formula	space group	functional	result
AlZnSr	C2/m	r2SCAN meta-GGA	formation energy per atom -0.27 eV per atom
C$_{22}$H$_{32}$Na$_2$O$_{16}$	P$\bar{1}$	HSE06 hybrid DFT	theoretical smallest direct band-gap energy E$_g$,dir 4.27 eV; theoretical band-gap energy (incl. SOC) 4.26 eV
Al$_5$Sc	Cmmm	r2SCAN meta-GGA	C$_{44}$ 63.3 GPa; C$_{55}$ 72.7 GPa; C$_{66}$ 63.2 GPa
MnAuSn	F-43m	r2SCAN meta-GGA	real part of the dielectric constant at a wavelength of 633 nm 4.4; imaginary permittivity ε″ at 633 nm 9.3
CoBiAgF$_6$	P$\bar{3}$1c	r2SCAN+U	⟨V$_{Bader}$⟩(Ag) 20.7 Å3; ⟨V$_{Bader}$⟩(Bi) 18.4 Å3; ⟨V$_{Bader}$⟩(Co) 9.3 Å3; ⟨V$_{Bader}$⟩(F) 14.9 Å3
C$_3$H$_3$NOS$_2$	P2$_1$/c	r2SCAN+rVV10	number of electrons in occupied 2p states per C atom 2.3; carbon 2p band centre (filled states only, valence band top at zero) -5.81 eV; number of electrons in occupied 1s states per H atom 0.6; hydrogen 1s band centre (filled states only, valence band top at zero) -6.68 eV; number of electrons in occupied 2p states per O atom 4.6; oxygen 2p band centre (filled states only, valence band top at zero) -3.96 eV
Rh$_3$La$_7$	P6$_3$mc	r2SCAN meta-GGA	compression modulus 46 GPa
CsRb2HfBr8	P2/m	r2SCAN+rVV10	nearest-neighbour Hf–Br distance 2.60 Å; smallest bromine–bromine separation d$_{min}$ 2.94 Å; nearest-neighbour Rb–Br distance 3.31 Å; nearest-neighbour Cs–Br distance 3.85 Å
Au$_3$CuY$_4$	Pmm2	r2SCAN meta-GGA	absorption cross section per unit volume of a small sphere in water from 400 to 700 nm 30 μm²/μm³; absorption cross section per unit volume of a small sphere in water from 700 to 1350 nm 5.3 μm²/μm³
Sn$_2$PSe	R$\bar{3}$m	r2SCAN meta-GGA	spectral reflectance R(λ) at 450 nm 66 %; spectral reflectance R(λ) at 550 nm 69 %; spectral reflectance R(λ) at 633 nm 63 %; spectral reflectance R(λ) at 650 nm 63 %
NiCePN	P4/nmm	r2SCAN meta-GGA	formation energy per atom -1.30 eV per atom
PaCaAsO$_2$	I4mm	HSE06 hybrid DFT	theoretical energy gap 0.74 eV